DFT results

Crystal & Theory & Result \\
\hline
Σ5 (100) twist boundary in iridium with chlorine segregated to the large-volume substitutional site & LDA (CP2K, on a learned potential's structure) & specific grain boundary resistance 0.7329 fΩ m² \\
Σ27(115) CSL boundary in cobalt with Si substituted for the tightly packed Co atom & r2SCAN (VASP) & segregation energy normalised per defect -0.225 eV; grain-boundary energy γ$_{GB}$ 0.931 J/m^2 \\